AM05 run on Ti2Co3Cu (R-3m) finished: electronic DOS in a window of about ±0.2 eV centered on the Fermi energy = 1.613 states/eV per atom, spin polarization around the Fermi energy = -42.13 %, largest on-site spin moment = 0.866 μ_B
DFT-r2SCAN run on TiV2CrC4 (R3m), +1.5% (0001) biaxial strain finished: electronic DOS in a window of about ±0.2 eV centered on the Fermi energy = 0.563 states/eV per atom, strain energy E_s = 8.125 meV/atom, ⟨σ_∥⟩ (tension positive) = 9.058 GPa
SG4 run on NiPtBi3 (P21/m), +0.75% uniaxial strain along [001] finished: electronic DOS in a window of about ±0.2 eV centered on the Fermi energy = 0.506 states/eV per atom
DFT-PBEsol run on Cs2NbI6 (Fm-3m), +2.4% (110) biaxial strain (remark: doubtful: a missing or small moment may come from starting with too little spin, or none) finished: electronic DOS in a window of about ±0.2 eV centered on the Fermi energy = 1.023 states/eV per atom
rev-vdW-DF2 run on AuIn2 (Fm-3m), +5.4% shear strain between [001] and [110] (remark: doubtful: the k-mesh, or the interpolation on it, may be too coarse) finished: electronic DOS in a window of about ±0.2 eV centered on the Fermi energy = 0.350 states/eV per atom, mean Fermi velocity ⟨v_F⟩ = 11.08 10⁵ m/s
WC run on Y2AlSi (Amm2) finished: electronic DOS in a window of about ±0.2 eV centered on the Fermi energy = 0.694 states/eV per atom, mean Fermi velocity ⟨v_F⟩ = 3.051 10⁵ m/s
DFT-r2SCAN run on PbHg2Se2Te (Immm), fixed PbCd2Se2Te cell finished: electronic DOS in a window of about ±0.2 eV centered on the Fermi energy = 0.302 states/eV per atom
DFT-r2SCAN run on MnFe3Ga4 (P4/mmm) finished: electronic DOS in a window of about ±0.2 eV centered on the Fermi energy = 0.869 states/eV per atom, spin polarization around the Fermi energy = -54.55 %, largest on-site spin moment = 2.954 μ_B